{"formula": "ScGe2SbS5", "case": "isolated sheet, biaxial in-plane strain ε = +1%", "xc": "HSE06", "remark": "doubtful", "ionization energy [eV]": 6.7}
{"formula": "Bi3SbSe6", "case": "sheet", "xc": "PBE", "remark": "doubtful", "ionization energy [eV]": 5.8}
{"formula": "WSeTe", "case": "isolated sheet", "xc": "HSE06@PBE", "ionization energy [eV]": 5.0}
{"formula": "ReNbS2Te2", "case": "isolated sheet", "xc": "HSE06", "remark": "doubtful", "ionization energy [eV]": 4.8}
{"formula": "BAs", "case": "isolated sheet", "xc": "PBEsol", "ionization energy [eV]": 5.0}
{"formula": "Bi2Se2Te", "case": "isolated sheet, biaxial in-plane strain ε = -1.5%", "xc": "PBEsol+D3(BJ)", "ionization energy [eV]": 5.7}
{"formula": "In2SeS", "case": "sheet", "xc": "PBE", "remark": "doubtful", "ionization energy [eV]": 6.4}
{"formula": "GeSb2Te4", "case": "isolated sheet", "xc": "HSEsol", "ionization energy [eV]": 5.3}